Calculated properties

formula & system & theory & remark & result \\
\hline
amorphous Ga-Zn oxide (Ga:Zn = 5:1) & O atom (bonded to 3 Ga and 1 Zn at 1.89 to 2.27 Å), defect-free, quenched sample 7 & HSE06 on r²SCAN geometries & such values missed their lab check; a learned potential made the glass & oxygen-17 quadrupolar coupling C_Q 4.37 MHz \\
β-Si3N4(0001) with 6.0 NH2 and 6.0 NH per nm² & band of the rock of NH2 bonded to Si (3 modes per cell) at the reacting site before the step N-H* + Ru(EtCp)(dmpd) → N-Ru(EtCp)* + Hdmpd (dmpd = 2,4-dimethylpentadienyl), 1.5 nm² cell & rev-vdW-DF2 & not checked against measurements & absolute IR intensity A per cell (E-field perpendicular to the surface) 4.6 km/mol \\
bilayer of H-MoSTe (Te-Mo-S from the bottom) on H-MoSTe (S-Mo-Te from the bottom) in AbA AcA stacking & sites lettered from the bottom, anions in capitals & HSE06-D3(BJ) on r²SCAN+rVV10 geometries & not checked against measurements; sensitive to the layer spacing, which this method didn't relax & total energy relative to the AbA BaB configuration 163.56 meV per unit cell \\
m-ZrO₂ & nearest-neighbor C_O–Ta_Zr pair, charge 0, spin 1/2, on the O site with 4 Zr at a mean 2.21 Å, about C1 symmetry, nucleus: O with 3 Zr at 2.05 to 2.18 Å, 2.95 Å from the atom with the most spin & HSE06 & this charge is never the stable one & site-projected net spin of p character (PAW sphere) 0.016 electrons \\